rSCAN gives the (11-20) surface of GaAlN2 [R-3m] (8.8 Å film) a CBM depth below vacuum of 4.2 eV.
LDA gives ferroelectric LiTaO3 [R3c] a calculated largest gap near E_F of 3.601 eV and a calculated E_gap (HOMO-LUMO) of 3.601 eV. Experiment gives it a band gap of 4.7 eV.
PBE predicts that the point defect v_Zn (q = 0) (site 1 of 2) in MgZn2O3 [Cmc21] (calculated in a cell of 24 atoms) has a mean outward relaxation of the nearest neighbours around the defect of 0.200 Å and a largest host-atom relaxation distance of 0.214 Å.
LDA predicts that SnTaVS6 [P312] has a density of electronic states g(E) within roughly 0.2 eV on either side of the Fermi level of 0.485 states/eV per atom, a near-E_F spin polarization of 55.67 % and a largest single-site spin moment (m_max) of 0.881 μB.